Within r²SCAN, an O atom (neighbours Ga at 1.82 Å (which has 4 O), Ga at 1.84 Å (4 O); 3.78 Å from the defect) at an O vacancy (charge 0; the missing O was bonded to 2 In and 1 Ga; nearest metals In at 1.6 Å, Ga at 1.8 Å, In at 2.7 Å, Ga at 3.0 Å and Ga at 3.3 Å) in amorphous indium gallium oxide with an atomic In:Ga ratio of 1:2 (remark: not checked against measurements; a learned potential made the glass; with the core hole its sign may differ) is found to have an O 1s binding energy shift in the initial-state approximation, relative to the O mean in the pristine film of -0.14 eV and an O 1s binding energy shift in the initial-state approximation, relative to the same atom without the defect of -0.46 eV.

Within HSE06 on r²SCAN geometries, an O atom (bonded to 2 In, 1 Ga and 1 Zn; 3.34 Å from the defect) at an O vacancy (charge +2; the missing O was bonded to 4 In; nearest metals In at 2.3 Å, In at 2.5 Å, In at 2.6 Å, In at 2.9 Å and In at 3.2 Å) in amorphous indium gallium zinc oxide with an atomic ratio of In:Ga:Zn = 3:2:1 (remark: such values missed their lab check; a learned potential made the glass) is found to have a C_Q (e²qQ/h) of ¹⁷O of -2.86 MHz.

Within r²SCAN+rVV10//rev-vdW-DF2, the splitting of surface-bound AlH(CH₃)₂ into adsorbed Al(CH₃)₂ and one hydrogen adatom on the aluminum-terminated (100) face of RuAl precovered with 22.3 ruthenium atoms per square nanometer (1.07 nm² cell) (remark: the same calculation in rev-vdW-DF2 missed its lab check on clean surfaces' barriers; the layer has a lower arrangement that the search missed; the program warned about an electronic state; the layer is metastable) is found to have an apparent activation barrier, referenced to the gas-phase reactant of -4.52 eV and a change in transition-state energy from the clean surface, with both energies relative to the gas of -3.56 eV.

Within r²SCAN, an O atom (bonded to 3 In; 2.78 Å from the defect) at interstitial H (charge -1; as a hydroxyl; nearest metals Ga at 2.5 Å, In at 2.6 Å, In at 2.6 Å, Ga at 2.6 Å and In at 3.1 Å) in amorphous indium gallium zinc oxide with an atomic ratio of In:Ga:Zn = 3:1:1 (remark: such values missed their lab check; a learned potential made the glass; metals trap two of the electrons, and in HSE06 such forms are almost never as stable as charge +1) is found to have a C_Q (e²qQ/h) of ¹⁷O of 3.67 MHz and an electric-field-gradient (EFG) asymmetry η of 0.76.

An ordered monolayer of the thiol C10H5F17S (R-SH → RS* + H*, R = 1H,1H,2H,2H-perfluorodecyl, H* on a surface anion) on rutile TiO₂, clean (110) surface (3.49 molecules per nm², 2 per cell) was studied in rev-vdW-DF2 (remark: this kind of calculation missed its lab check; sensitive to the slab's thickness; protons moved, so the layer isn't quite the equation's product), where its SAM thickness (uncoated surface's top atom to molecules' top atom, H atoms excluded) equals 13.5 Å.

Within rev-vdW-DF2//r²SCAN+rVV10, the reaction SiH3* → SiH2* + H* (decomposition of an adsorbed fragment; the group's H moves to a surface Si atom that is three or more bonds from its site, and its Si atom bonds to a surface Si atom that is two bonds from its site) at the two atoms of one dimer (Si-SiH3 and Si-H) on otherwise bare Si(001)-(2×1) strained −1.5% in plane (2.29 nm² cell) (remark: r2SCAN+rVV10 missed its lab check on barriers; a bare dimer is flat rather than buckled in some state; a spin crossing wasn't calculated; its electronic state is in doubt) is found to have a reaction barrier of 1.27 eV and a reverse reaction barrier of 1.60 eV.

Ni on Ta's site in ferroelectric LiTaO3 (space group R3c) was studied in r²SCAN, where its Ni–O nearest-neighbour bond length for charge -1 equals 1.89 Å, its off-centre displacement of the Ni atom at charge -1 equals 0.09 Å, its Ni–O nearest-neighbour bond length for charge -2 equals 1.92 Å, its off-centre displacement of the Ni atom at charge -2 equals 0.09 Å, its Ni–O nearest-neighbour bond length for charge -3 equals 2.03 Å and its off-centre displacement of the Ni atom at charge -3 equals 0.10 Å.

A Zn atom (bonded to 4 O; 3.87 Å from the defect) at an O vacancy holding one H (charge -1; as H on metal; the missing O was bonded to 1 Ga and 3 Zn; nearest metals Zn at 1.7 Å, Ga at 1.7 Å, Zn at 1.8 Å, Zn at 2.1 Å and Zn at 3.7 Å) in amorphous gallium zinc oxide with an atomic Ga:Zn ratio of 1:1 was studied in r²SCAN (remark: not checked against measurements; a learned potential made the glass; it may ionize in a larger cell; metals trap two of the electrons; without the cell's charged background, about 0.2 eV higher per unit of positive charge; with the core hole its sign may differ), where its Zn 1s binding energy shift in the initial-state approximation, relative to the Zn mean in the pristine film equals -0.01 eV and its Zn 1s binding energy shift in the initial-state approximation, relative to the same atom without the defect equals -0.02 eV.